DFT results

1. A-type lanthanum oxide, substitutional Co impurity at the La site, charge +3, spin 5/2, about Cs symmetry, nucleus: La with 7 O at 2.32 to 2.75 Å, 3.4 Å from the atom with the most spin, mean of 2 alike: HSE06 (remark: hardly checked against measurements for such a metal; a lower, rearranged state exists; the isotropic part lacks core polarization) isotropic ¹³⁹La hyperfine coupling a 6.99 MHz, axial ¹³⁹La hyperfine coupling b (A∥ = a + 2b) 1.79 MHz